Relaxed structures from a DFT study of these cases:
- an O vacancy with added N near the interface of amorphous HfO2 on amorphous SiO2
- an O vacancy near the interface of amorphous HfO2 on amorphous SiO2

They can include metastable forms and reference structures, such as a clean host or a free molecule. Learned potentials proposed many of the starting structures, and made any amorphous part.

A periodic cell (Hf40NO149Si35, charge +1), relaxed in r2SCAN:
225
Lattice="11 0 0 0 11 0 0 0 24.3671" pbc="T T T"
O 7.03 3.659 0.117
Si 8.003 2.346 0.202
Hf 8.062 7.332 0.168
Hf 3.328 10.746 0.188
O 1.24 3.244 0.58
O 0.811 8.697 0.565
O 7.026 1.218 0.921
Hf 4.366 7.608 0.857
O 9.323 2.771 1.095
Hf 10.614 4.59 1.133
O 1.648 0.235 1.251
O 6.279 8.017 1.269
O 8.76 5.754 1.437
Hf 10.832 10.359 1.389
O 9.046 8.658 1.452
Hf 7.272 10.037 1.498
O 3.444 9.245 1.843
O 3.973 0.861 1.863
O 9.018 0.107 1.987
Hf 2.215 2.05 2.077
O 0.663 5.817 2.309
O 3.463 6.69 2.417
O 4.167 3.341 2.47
Hf 5.66 1.903 2.644
O 0.173 1.307 2.92
O 5.82 10.748 2.895
O 7.382 2.961 2.952
O 0.23 9.074 3.017
Hf 9.262 1.835 3.115
Hf 7.926 4.901 3.141
O 9.836 4.094 3.246
Hf 1.649 7.562 3.195
O 7.597 9.175 3.377
O 1.508 3.382 3.46
O 6.001 5.511 3.533
Hf 9.364 8.271 3.469
Hf 3.704 10.397 3.48
Hf 4.045 5.056 3.563
O 2.539 0.95 3.922
O 8.341 6.639 4.255
O 8.221 0.568 4.396
Hf 0.411 4.918 4.37
O 2.771 8.685 4.445
O 2.243 5.897 4.525
O 10.937 7.022 4.47
O 5.439 1.62 4.601
Hf 6.63 10.165 4.845
Hf 1.146 1.895 5.035
O 10.049 2.302 5.159
O 4.001 3.876 5.227
O 4.63 10.172 5.226
O 7.664 4.405 5.359
O 6.136 8.212 5.405
O 9.389 9.038 5.403
Hf 6.596 6.279 5.526
O 4.535 6.284 5.577
O 0.353 0.11 5.866
O 1.365 3.864 5.889
Hf 9.271 0.216 6.094
Hf 4.102 8.355 6.139
O 10.234 5.216 6.175
Hf 4.535 2.195 6.297
Hf 9.893 7.232 6.296
Hf 9.029 3.527 6.527
Hf 2.897 5.101 6.493
O 2.514 1.652 6.577
O 7.323 10.557 6.699
O 8.013 6.727 7.012
O 8.392 1.738 7.087
O 0.489 7.883 7.268
O 2.985 6.972 7.358
O 2.773 9.753 7.375
O 4.934 0.554 7.502
O 6.024 2.858 7.543
Hf 0.793 9.942 7.457
O 3.591 3.665 7.795
O 10.864 2.942 7.929
O 5.056 8.693 7.909
O 9.781 10.345 7.899
Hf 6.825 0.919 8.178
O 5.742 5.791 8.213
Hf 1.824 2.267 8.4
O 8.601 4.114 8.498
O 1.539 5.133 8.485
O 0.915 0.479 8.838
Hf 7.746 6.046 8.916
Hf 4.036 10.41 8.933
Hf 1.843 7.351 9.013
Hf 5.141 3.974 9.155
Hf 10.639 4.53 9.15
O 9.76 6.452 9.18
Hf 4.959 7.421 9.43
O 3.36 1.371 9.464
O 8.45 1.188 9.602
N 1.643 4.062 9.598
O 0.524 8.921 9.562
O 6.132 10.441 9.574
O 3.243 8.597 9.697
O 7.011 7.629 9.83
Hf 10.114 10.991 9.842
O 6.035 2.233 9.996
O 3.574 6.052 9.983
O 6.842 4.693 10.247
Hf 7.945 3.003 10.412
O 9.112 9.363 10.626
O 1.032 6.396 10.675
O 9.83 3.795 10.848
O 4.049 3.738 10.911
Hf 10.406 7.717 10.864
Hf 7.111 9.396 10.991
O 3.95 10.664 11.247
O 10.637 1.198 11.305
O 5.183 8.391 11.321
Hf 4.199 1.76 11.382
Hf 2.524 5.056 11.429
O 9.018 6.69 11.948
O 7.428 10.952 12.135
Si 4.213 9.38 12.195
O 2.498 2.04 12.348
O 8.161 2.422 12.416
Hf 10.295 2.651 12.542
O 0.244 8.218 12.547
O 5.604 1.764 12.796
O 0.796 4.209 12.939
Si 7.102 1.246 13.013
O 3.403 5.88 13.03
O 7.281 8.269 12.998
O 2.978 8.71 12.995
Si 8.419 7.129 13.36
O 5.243 9.837 13.402
Si 1.911 1.508 13.767
O 0.333 1.761 13.934
O 2.171 10.934 13.882
Si 0.048 7.787 14.078
Si 6.156 8.73 14.149
O 7.746 5.911 14.187
O 9.627 4.131 14.271
Si 2.37 9.426 14.342
Si 0.246 4.679 14.422
Si 4.292 6.088 14.356
O 5.333 7.366 14.36
O 9.452 7.883 14.367
O 0.435 6.261 14.463
O 7.508 0.98 14.553
O 5.078 4.68 14.599
O 2.767 2.276 14.892
O 1.011 8.765 14.915
Si 8.38 4.796 15.175
O 7.036 9.45 15.303
O 3.426 9.361 15.564
O 3.45 6.346 15.734
O 7.203 3.845 15.757
O 0.695 4.035 15.822
Si 7.66 10.915 15.757
Si 5.575 3.966 15.973
O 4.913 2.516 16.28
O 9.199 10.975 16.281
Si 3.353 2.074 16.377
O 9.192 5.44 16.403
O 3.041 0.58 16.88
O 0.263 1.559 16.853
O 6.8 0.367 17.037
Si 3.344 10.013 17.044
Si 0.867 3.062 17.119
O 5.064 4.898 17.214
Si 4.186 6.276 17.186
O 2.468 3.011 17.369
O 5.287 7.444 17.409
Si 9.995 0.748 17.479
O 4.742 9.941 17.767
Si 8.936 5.787 17.966
O 2.356 9.139 17.976
O 7.619 6.653 18.068
Si 6.16 10.466 18.201
O 9.121 1.894 18.258
O 3.08 6.541 18.336
O 0.118 3.592 18.461
O 10.197 6.617 18.505
Si 6.442 7.602 18.535
O 7.011 9.121 18.521
O 10.39 10.668 18.623
O 8.672 4.433 18.799
Si 2.597 7.936 19.048
Si 9.659 3.194 19.08
O 5.985 0.351 19.516
O 1.215 7.66 19.773
Si 10.675 7.276 19.895
O 5.929 7.153 20.009
Si 9.893 10.25 20.115
O 3.663 8.399 20.194
O 9.859 8.64 20.227
O 8.419 10.82 20.43
Si 7.02 0.561 20.716
O 9.668 2.939 20.692
O 7.199 2.147 20.86
O 10.474 6.184 21.084
Si 4.752 7.553 21.057
O 10.897 10.912 21.2
Si 8.371 2.898 21.671
O 3.983 6.258 21.654
O 7.833 4.364 22.081
O 6.349 10.966 22.052
O 5.449 8.468 22.228
O 0.975 1.871 22.621
O 1.034 7.495 22.619
Si 0.416 0.332 22.66
O 5.21 4.208 22.689
Si 10.676 6.553 22.653
O 2.602 4.103 22.763
Si 3.884 5.139 22.845
Si 6.167 9.702 23.007
O 1.719 10.278 22.96
O 8.573 2.059 23.063
Si 6.681 4.623 23.205
O 9.425 7.403 23.159
Si 1.992 2.792 23.506
Si 1.594 8.667 23.542
O 10.815 5.299 23.682
O 6.73 6.15 23.653
O 3.197 8.614 23.812
O 7.533 9.312 23.794
O 10.441 0.015 23.882
O 3.124 1.766 24.06
O 3.911 5.935 24.243
O 5.279 10.2 24.293

A periodic cell (Hf40NO149Si35, charge +1), relaxed in r2SCAN:
225
Lattice="11 0 0 0 11 0 0 0 24.3671" pbc="T T T"
O 7.015 3.699 0.066
Hf 8.021 7.37 0.107
Si 7.974 2.385 0.17
Hf 3.272 10.764 0.234
O 0.759 8.688 0.49
O 1.163 3.275 0.554
O 7.017 1.271 0.941
Hf 4.319 7.608 0.892
O 9.294 2.82 1.055
Hf 10.595 4.652 1.132
O 6.234 8.026 1.209
O 1.567 0.267 1.269
Hf 10.777 10.32 1.259
O 9.038 8.726 1.378
O 8.703 5.852 1.455
Hf 7.261 10.105 1.472
O 3.956 0.891 1.869
O 3.377 9.272 1.895
O 9.046 0.161 1.962
Hf 2.206 2.116 2.051
O 0.649 5.908 2.278
O 4.196 3.383 2.485
O 3.444 6.716 2.479
Hf 5.658 1.961 2.675
O 5.815 10.796 2.921
O 0.204 1.574 2.959
O 7.374 3.036 2.965
O 0.208 9.144 2.956
Hf 9.253 1.921 3.069
O 9.815 4.165 3.209
Hf 7.885 4.999 3.158
Hf 1.656 7.673 3.217
O 7.548 9.16 3.287
O 1.638 3.563 3.399
Hf 9.347 8.302 3.393
Hf 3.706 10.47 3.507
Hf 3.981 5.067 3.636
O 5.959 5.515 3.612
O 2.546 1.032 3.915
O 8.178 0.627 4.337
Hf 0.396 5.028 4.309
O 8.335 6.681 4.299
O 10.923 7.137 4.402
O 2.741 8.787 4.506
O 5.381 1.699 4.627
O 2.198 6.019 4.609
Hf 6.673 10.132 4.819
Hf 1.126 2.034 4.959
O 9.991 2.373 5.171
O 4.68 10.198 5.23
O 3.914 3.909 5.323
O 9.271 9.118 5.293
O 7.601 4.44 5.431
O 6.159 8.213 5.442
O 0.283 0.217 5.646
O 4.479 6.334 5.577
Hf 6.544 6.255 5.653
O 1.28 3.898 5.821
Hf 9.212 0.396 6.043
O 10.172 5.322 5.992
Hf 9.832 7.336 6.202
Hf 4.151 8.39 6.153
Hf 4.476 2.21 6.323
Hf 9.048 3.674 6.527
O 2.463 1.629 6.585
Hf 2.783 5.19 6.559
O 7.305 10.689 6.678
O 8.05 6.819 7.036
O 0.453 8.139 7.092
O 8.412 1.869 7.157
Hf 0.824 10.175 7.208
O 2.738 9.638 7.425
O 4.886 0.574 7.535
O 5.955 2.88 7.626
O 3.284 6.98 7.574
O 9.806 10.374 7.752
O 3.454 3.723 7.932
O 1.241 5.626 7.928
O 5.103 8.774 7.913
O 0.113 3.084 8.112
O 5.86 5.775 8.078
Hf 6.799 0.96 8.177
O 8.912 4.354 8.437
Hf 1.893 2.239 8.479
O 0.876 0.499 8.71
Hf 1.674 7.542 8.695
Hf 7.831 6.106 8.947
Hf 4.066 10.331 8.967
Hf 5.138 4.065 9.19
Hf 10.89 4.731 9.181
O 9.847 6.612 9.197
Hf 4.894 7.352 9.357
O 3.332 1.212 9.515
O 0.423 9.018 9.629
O 6.126 10.51 9.585
O 8.372 1.196 9.658
O 3.192 8.472 9.721
Hf 10.101 10.842 9.743
O 6.926 7.659 9.773
O 6.969 4.648 10.136
O 4.016 5.701 10.175
O 5.755 2.429 10.257
N 1.722 3.463 10.413
O 1.105 6.338 10.368
Hf 8.057 2.977 10.604
O 9.081 9.311 10.7
O 9.979 3.725 10.85
O 3.173 3.525 10.867
Hf 10.428 7.699 10.882
Hf 7.061 9.387 10.997
O 10.733 0.935 11.21
O 5.135 8.359 11.307
O 3.973 10.61 11.287
Hf 4.115 1.637 11.425
Hf 2.438 5.345 11.608
O 8.901 6.634 11.723
Hf 0.366 2.613 11.934
Si 4.206 9.323 12.243
O 7.266 10.928 12.17
O 2.323 1.714 12.449
O 7.824 2.478 12.443
O 0.499 7.445 12.545
O 5.379 1.621 12.931
O 7.264 8.193 12.941
O 1.047 4.396 13.043
O 2.864 8.82 12.977
Si 6.951 1.238 13.059
O 3.473 6.017 13.145
Si 8.37 6.986 13.191
O 5.217 9.718 13.471
O 0.327 2.068 13.881
Si 1.782 1.387 13.971
O 7.707 5.762 13.997
Si 0.09 7.405 14.109
O 9.49 7.69 14.128
Si 6.226 8.666 14.163
O 1.668 10.821 14.167
O 9.652 4.124 14.416
Si 2.213 9.344 14.386
Si 0.261 4.452 14.546
Si 4.364 6.079 14.492
O 5.444 7.307 14.49
O 7.416 0.948 14.581
O 5.052 4.614 14.66
O 0.411 6.032 14.85
O 0.939 8.517 14.882
O 2.83 2.042 14.978
Si 8.367 4.807 15.147
O 7.157 9.386 15.261
O 3.334 9.316 15.535
O 7.232 3.811 15.75
Si 7.725 10.869 15.724
O 0.755 3.808 15.94
O 3.573 6.34 15.893
Si 5.624 3.868 15.996
O 5.028 2.383 16.248
O 9.288 10.934 16.171
Si 3.492 1.931 16.448
O 8.888 5.722 16.377
O 0.432 1.341 16.901
O 3.269 0.462 17.039
Si 3.445 9.876 17.042
O 6.921 0.228 17.071
Si 1.005 2.853 17.215
O 5.07 4.699 17.288
Si 4.344 6.158 17.319
Si 10.084 0.588 17.433
O 2.611 2.865 17.434
O 5.605 7.151 17.507
O 4.916 9.621 17.572
Si 9.004 5.726 17.984
O 2.449 9.065 18.012
O 9.237 1.719 18.248
Si 6.243 10.268 18.157
O 10.36 6.467 18.445
O 3.287 6.521 18.485
O 0.294 3.326 18.593
O 8.854 4.234 18.551
O 7.144 8.986 18.567
O 10.376 10.454 18.552
O 7.831 6.505 18.709
Si 6.59 7.473 18.745
Si 9.764 3.026 19.057
Si 2.668 7.896 19.118
O 5.954 0.147 19.465
O 1.269 7.568 19.774
Si 10.728 7.173 19.851
Si 9.89 10.132 20.07
O 5.898 7.193 20.178
O 9.894 8.524 20.204
O 3.642 8.458 20.302
O 8.418 10.707 20.419
Si 7.001 0.445 20.647
O 9.633 2.867 20.673
O 7.181 2.036 20.75
O 10.486 6.12 21.07
O 10.912 10.864 21.109
Si 4.698 7.588 21.174
Si 8.302 2.825 21.6
O 3.895 6.295 21.727
O 7.741 4.293 21.964
O 6.301 10.937 22.006
O 5.375 8.47 22.373
Si 0.411 0.322 22.569
O 0.967 1.865 22.567
Si 10.65 6.577 22.619
O 1.023 7.505 22.566
O 5.158 4.223 22.676
O 2.554 4.12 22.779
Si 3.838 5.146 22.882
O 1.718 10.287 22.925
O 8.492 2.037 23.027
Si 6.109 9.748 23.043
Si 6.654 4.624 23.129
O 9.402 7.449 23.104
Si 1.927 2.805 23.497
O 6.765 6.157 23.543
Si 1.581 8.674 23.492
O 10.768 5.354 23.685
O 10.407 0.01 23.769
O 7.498 9.378 23.8
O 3.165 8.629 23.853
O 3.049 1.803 24.119
O 3.903 5.921 24.296
O 5.244 10.301 24.318

A periodic cell (Hf40NO149Si35, charge +3), relaxed in r2SCAN:
225
Lattice="11 0 0 0 11 0 0 0 24.3671" pbc="T T T"
Hf 8.026 7.342 0.096
Si 8.016 2.316 0.205
O 7.035 3.634 0.186
Hf 3.251 10.675 0.261
O 0.783 8.564 0.502
O 1.17 3.259 0.599
O 7.055 1.167 0.926
Hf 4.329 7.532 0.928
O 9.341 2.767 1.079
Hf 10.6 4.646 1.131
O 8.732 5.718 1.292
O 6.242 8.026 1.278
Hf 10.782 10.163 1.265
O 1.537 0.174 1.387
O 9.031 8.625 1.453
Hf 7.303 10.028 1.512
O 3.937 0.793 1.883
O 3.388 9.185 1.914
O 9.124 0.12 2.01
Hf 2.223 2.08 2.06
O 4.173 3.248 2.412
O 0.555 5.913 2.394
O 3.375 6.632 2.496
Hf 5.675 1.855 2.567
O 7.398 2.887 2.914
Hf 7.781 4.873 2.909
O 5.827 10.735 2.888
O 0.207 9.012 3.022
O 0.283 1.68 3.066
Hf 9.303 1.883 3.088
O 9.761 4.152 3.235
Hf 1.656 7.571 3.285
O 1.79 3.653 3.423
O 5.832 5.395 3.395
O 7.651 9.235 3.397
Hf 9.355 8.225 3.521
Hf 3.672 10.417 3.508
Hf 3.808 4.888 3.561
O 2.63 1.066 3.989
O 8.181 6.594 3.98
O 8.268 0.604 4.409
Hf 0.306 4.981 4.401
O 2.734 8.755 4.548
O 5.532 1.634 4.568
O 10.837 7.025 4.636
O 2.144 5.976 4.669
Hf 6.66 10.216 4.836
Hf 1.151 2.031 4.991
O 9.976 2.408 5.229
O 7.442 4.394 5.211
O 4.661 10.248 5.221
Hf 6.514 6.305 5.274
O 3.917 3.878 5.351
O 6.131 8.274 5.354
O 9.319 8.958 5.486
O 4.498 6.328 5.593
O 0.319 0.216 5.702
O 1.261 3.863 5.885
Hf 9.26 0.351 6.105
Hf 4.536 2.128 6.174
O 10.082 5.203 6.215
Hf 4.173 8.41 6.156
Hf 8.777 3.652 6.385
Hf 9.88 7.288 6.5
O 2.507 1.598 6.623
Hf 2.806 5.221 6.583
O 7.386 10.621 6.715
O 7.851 6.614 6.901
O 8.445 1.827 7.206
O 0.589 8.103 7.243
Hf 1.01 10.077 7.163
O 2.938 9.831 7.253
O 5 0.589 7.487
O 5.966 2.9 7.481
O 3.24 7.056 7.578
O 9.936 10.3 7.832
O 1.239 5.604 7.945
O 5.151 8.781 7.943
O 3.38 3.773 8.015
Hf 6.844 0.933 8.207
O 8.723 4.185 8.431
O 5.57 5.741 8.376
Hf 2.041 2.149 8.486
O 0.282 2.998 8.516
O 1.114 0.304 8.797
Hf 7.619 6.053 8.849
O 9.651 6.679 8.914
Hf 4.122 10.406 8.933
Hf 10.704 4.788 8.989
Hf 1.768 7.361 8.986
Hf 5.153 3.87 9.13
Hf 4.82 7.437 9.376
O 3.613 1.43 9.515
O 3.165 8.74 9.624
O 6.191 10.492 9.587
O 8.676 1.102 9.665
Hf 10.247 10.713 9.685
O 6.913 7.636 9.77
O 0.459 8.835 9.772
O 6.149 2.211 9.994
O 6.898 4.606 10.167
O 3.278 6.278 10.202
Hf 8.117 2.988 10.32
O 0.762 5.96 10.439
O 9.109 9.278 10.661
O 9.865 3.954 10.792
Hf 10.299 7.54 10.843
N 0.911 2.291 10.913
O 3.882 3.799 10.88
Hf 7.091 9.367 10.988
O 0.017 1.414 11.085
O 5.12 8.442 11.27
O 4.002 10.753 11.312
Hf 4.325 1.792 11.45
Hf 2.554 5.165 11.655
O 8.789 6.596 11.789
O 7.442 10.92 12.146
Si 4.198 9.416 12.206
O 8.348 2.397 12.334
O 2.589 2.087 12.407
Hf 10.412 3.01 12.544
O 0.381 7.545 12.484
O 5.772 1.865 12.789
O 2.901 8.76 12.908
Si 7.257 1.268 12.987
O 7.187 8.207 12.959
O 3.473 5.964 13.146
O 0.909 4.418 13.16
Si 8.301 7.027 13.248
O 5.206 9.81 13.449
O 0.336 1.784 13.743
Si 1.925 1.542 13.798
O 2.216 10.985 13.88
Si 0.024 7.649 14.046
O 7.701 5.803 14.111
O 9.415 7.784 14.147
Si 6.175 8.747 14.183
O 9.704 4.182 14.305
Si 2.273 9.445 14.263
O 7.644 1.018 14.531
Si 4.356 6.109 14.506
O 5.378 7.389 14.524
O 0.805 8.911 14.643
O 5.106 4.675 14.662
Si 0.299 4.754 14.676
O 0.445 6.325 14.877
O 2.706 2.313 14.961
Si 8.362 4.781 15.181
O 7.154 9.484 15.231
O 3.238 9.226 15.52
Si 7.812 10.925 15.716
O 7.228 3.794 15.771
O 3.477 6.293 15.857
Si 5.6 3.907 16.014
O 0.693 3.98 16.001
O 4.944 2.44 16.243
O 9.365 10.954 16.19
Si 3.386 2.014 16.407
O 9.14 5.494 16.38
O 3.075 0.5 16.833
O 0.382 1.487 16.906
Si 3.412 9.932 16.966
O 7.033 0.336 17.058
Si 0.954 2.976 17.267
O 5.083 4.797 17.281
Si 4.195 6.174 17.323
O 4.947 9.903 17.334
Si 10.079 0.679 17.469
O 2.561 2.939 17.457
O 5.276 7.346 17.574
Si 8.96 5.747 17.98
O 2.559 9.099 18.04
Si 6.239 10.399 18.099
O 9.204 1.828 18.24
O 7.631 6.568 18.193
O 3.069 6.439 18.451
O 10.239 6.575 18.474
O 7.019 9.05 18.547
O 0.218 3.468 18.619
O 10.4 10.564 18.596
O 8.756 4.351 18.743
Si 6.467 7.533 18.654
Si 9.703 3.109 19.113
Si 2.643 7.883 19.115
O 5.937 0.261 19.416
O 1.201 7.714 19.75
Si 10.68 7.254 19.87
O 5.985 7.118 20.146
Si 9.867 10.19 20.088
O 9.81 8.581 20.217
O 3.688 8.322 20.285
O 8.399 10.795 20.375
Si 6.964 0.484 20.637
O 9.61 2.863 20.717
O 7.129 2.071 20.829
O 10.478 6.148 21.05
Si 4.77 7.483 21.16
O 10.895 10.85 21.162
Si 8.29 2.82 21.657
O 3.994 6.181 21.733
O 6.291 10.868 21.96
O 7.761 4.283 22.093
O 5.422 8.391 22.355
O 1.046 7.467 22.537
Si 0.402 0.271 22.621
O 0.943 1.816 22.632
Si 10.677 6.538 22.613
O 2.569 4.046 22.797
O 5.17 4.115 22.796
Si 3.857 5.065 22.916
Si 6.104 9.703 23.025
O 1.716 10.23 22.978
O 8.509 1.995 23.059
O 9.42 7.392 23.122
Si 6.649 4.567 23.245
Si 1.915 2.761 23.539
Si 1.608 8.596 23.5
O 10.845 5.319 23.678
O 6.699 6.104 23.665
O 7.488 9.344 23.82
O 10.402 10.921 23.816
O 3.187 8.55 23.871
O 2.998 1.739 24.203
O 3.872 5.862 24.322
O 5.201 10.271 24.264

A periodic cell (Hf40NO149Si35, charge +3), relaxed in r2SCAN:
225
Lattice="11 0 0 0 11 0 0 0 24.3671" pbc="T T T"
Hf 8.027 7.345 0.103
Si 8.016 2.319 0.207
O 7.034 3.636 0.171
Hf 3.25 10.679 0.28
O 0.788 8.565 0.519
O 1.168 3.26 0.61
O 7.057 1.173 0.937
Hf 4.328 7.532 0.944
O 9.336 2.771 1.091
Hf 10.594 4.645 1.138
O 8.725 5.718 1.303
O 6.241 8.023 1.288
Hf 10.78 10.166 1.274
O 1.532 0.18 1.406
O 9.027 8.628 1.468
Hf 7.299 10.032 1.526
O 3.933 0.8 1.903
O 3.391 9.193 1.925
O 9.125 0.122 2.026
Hf 2.221 2.09 2.08
O 4.174 3.252 2.436
O 0.546 5.916 2.4
O 3.368 6.631 2.506
Hf 5.674 1.861 2.594
O 7.395 2.896 2.929
Hf 7.78 4.882 2.923
O 5.826 10.745 2.908
O 0.201 9.022 3.036
O 0.28 1.693 3.091
Hf 9.297 1.884 3.105
O 9.754 4.153 3.251
Hf 1.647 7.575 3.292
O 1.796 3.669 3.43
O 5.83 5.401 3.41
O 7.643 9.238 3.412
Hf 9.351 8.238 3.541
Hf 3.664 10.423 3.523
Hf 3.802 4.896 3.583
O 2.626 1.075 4.015
O 8.181 6.599 4
O 8.264 0.606 4.429
Hf 0.301 4.987 4.406
O 2.734 8.756 4.546
O 5.526 1.646 4.599
O 10.83 7.033 4.643
O 2.135 5.987 4.68
Hf 6.657 10.22 4.855
Hf 1.143 2.03 5.019
O 7.426 4.395 5.24
O 4.656 10.251 5.232
O 9.967 2.402 5.252
Hf 6.504 6.309 5.287
O 3.911 3.888 5.383
O 6.124 8.278 5.369
O 9.314 8.969 5.513
O 4.487 6.335 5.595
O 0.32 0.22 5.741
O 1.252 3.872 5.887
Hf 9.256 0.367 6.135
Hf 4.525 2.136 6.205
O 10.074 5.209 6.215
Hf 4.157 8.414 6.158
Hf 8.774 3.66 6.4
Hf 9.87 7.284 6.511
Hf 2.787 5.229 6.596
O 2.503 1.631 6.663
O 7.382 10.623 6.743
O 7.841 6.617 6.914
O 8.403 1.844 7.211
Hf 0.973 10.085 7.225
O 0.566 8.108 7.258
O 2.91 9.832 7.261
O 4.992 0.581 7.488
O 5.924 2.905 7.568
O 3.218 7.066 7.574
O 1.214 5.608 7.95
O 5.13 8.792 7.946
O 9.942 10.396 7.896
O 3.342 3.811 8.069
Hf 6.831 0.922 8.223
O 8.704 4.197 8.448
O 5.556 5.747 8.389
Hf 2.012 2.174 8.527
O 0.242 2.988 8.489
O 1.152 0.316 8.851
Hf 7.607 6.056 8.858
O 9.644 6.684 8.925
Hf 4.087 10.411 8.926
Hf 10.688 4.774 9.005
Hf 1.756 7.362 8.984
Hf 5.1 3.892 9.179
Hf 4.816 7.449 9.382
O 3.62 1.445 9.517
O 3.16 8.733 9.641
O 6.167 10.497 9.597
O 8.611 1.126 9.681
O 6.913 7.657 9.759
O 0.462 8.854 9.765
Hf 10.265 10.816 9.771
O 6.067 2.23 10.108
O 6.865 4.617 10.184
O 3.289 6.255 10.187
Hf 8.085 3.004 10.345
O 0.753 5.97 10.437
O 9.127 9.332 10.693
O 9.861 3.924 10.8
Hf 10.29 7.576 10.829
O 3.78 3.765 10.989
Hf 7.096 9.377 10.984
O 0.069 1.32 11.2
N 1.085 2.257 11.152
O 5.126 8.442 11.275
O 3.994 10.752 11.324
Hf 4.328 1.783 11.435
Hf 2.493 5.217 11.665
O 8.767 6.62 11.754
O 2.271 1.835 12.201
Si 4.197 9.409 12.206
O 7.389 10.925 12.157
O 8.302 2.388 12.342
Hf 10.405 2.925 12.518
O 0.385 7.503 12.475
O 5.712 1.847 12.839
O 2.898 8.738 12.891
Si 7.214 1.267 13.009
O 7.185 8.219 12.957
O 0.906 4.347 13.148
O 3.427 5.993 13.16
Si 8.289 7.025 13.224
O 5.186 9.805 13.461
Si 1.787 1.443 13.781
O 0.234 1.762 13.876
O 2.13 10.911 13.903
Si 0.02 7.588 14.038
O 7.688 5.794 14.076
O 9.414 7.757 14.13
Si 6.166 8.743 14.181
O 9.677 4.162 14.285
Si 2.269 9.37 14.267
O 7.629 1.008 14.544
Si 4.34 6.115 14.498
O 5.376 7.381 14.511
O 5.092 4.682 14.629
Si 0.272 4.689 14.651
O 0.819 8.817 14.671
O 2.766 2.259 14.758
O 0.43 6.257 14.856
Si 8.353 4.783 15.155
O 7.135 9.473 15.241
O 3.264 9.168 15.503
O 7.22 3.793 15.741
Si 7.792 10.913 15.728
O 3.478 6.29 15.861
O 0.651 3.913 15.978
Si 5.593 3.901 15.971
O 4.949 2.423 16.139
O 9.343 10.918 16.205
Si 3.396 1.981 16.253
O 9.107 5.516 16.36
O 3.085 0.47 16.69
O 0.394 1.415 16.9
Si 3.408 9.911 16.936
O 7.005 0.327 17.064
Si 0.959 2.913 17.231
O 2.574 2.896 17.31
O 5.07 4.763 17.256
Si 4.21 6.158 17.316
O 4.92 9.888 17.384
Si 10.082 0.632 17.475
O 5.318 7.309 17.553
Si 8.978 5.731 17.97
O 2.533 9.101 18.015
Si 6.232 10.383 18.116
O 9.227 1.79 18.251
O 7.655 6.538 18.265
O 3.094 6.448 18.448
O 10.261 6.555 18.468
O 7.028 9.034 18.536
O 0.269 3.398 18.61
O 10.404 10.522 18.605
O 8.81 4.315 18.703
Si 6.48 7.516 18.662
Si 9.743 3.076 19.107
Si 2.644 7.891 19.101
O 5.947 0.237 19.441
O 1.209 7.702 19.745
Si 10.69 7.234 19.869
O 5.967 7.123 20.148
Si 9.875 10.164 20.103
O 9.817 8.556 20.23
O 3.683 8.343 20.272
O 8.408 10.768 20.392
Si 6.981 0.475 20.652
O 9.636 2.859 20.716
O 7.16 2.063 20.82
O 10.493 6.135 21.057
Si 4.755 7.502 21.159
O 10.903 10.836 21.171
Si 8.312 2.818 21.655
O 3.975 6.206 21.742
O 6.306 10.89 21.988
O 7.775 4.281 22.081
O 5.414 8.414 22.349
O 1.046 7.471 22.548
Si 0.407 0.269 22.63
O 0.949 1.814 22.641
Si 10.68 6.538 22.619
O 2.576 4.049 22.811
O 5.178 4.135 22.771
Si 3.861 5.076 22.917
Si 6.103 9.713 23.037
O 1.721 10.231 22.995
O 8.522 2 23.063
O 9.423 7.393 23.128
Si 6.66 4.572 23.229
Si 1.611 8.596 23.515
Si 1.919 2.763 23.551
O 6.716 6.109 23.65
O 10.843 5.32 23.687
O 7.484 9.344 23.833
O 10.404 10.921 23.824
O 3.19 8.549 23.885
O 3.001 1.743 24.219
O 3.89 5.863 24.329
O 5.2 10.275 24.28
